Simulation summary

formula & space group & system & theory & result & measured \\
\hline
β-indium(I) chloride & - & - & DFT (PBE) & net moment 0.00 μB per atom & - \\
CaCrO4 & I41/amd & - & r2SCAN+U & energy of formation -2.46 eV per atom & formation enthalpy = -1379 kJ/mol, or -2.382 eV/atom (298.15 K) \\
BaSiF6 (barium hexafluorosilicate) & R-3m & gap: G0W0 & the Bethe-Salpeter equation (on r2SCAN's bands) & binding energy of the lowest singlet exciton by the Bethe-Salpeter equation 1.633 eV; height of the first bright exciton above the lowest singlet 582 meV; total oscillator strength of the first bright exciton 5.25 per nm³; best-polarised oscillator strength of the first bright exciton 7.9 per nm³; height of the lowest singlet exciton above the lowest triplet 294.5 meV & - \\
CsPd2F5 & Imma & - & r2SCAN+rVV10 & energy of formation -1.90 eV per atom & - \\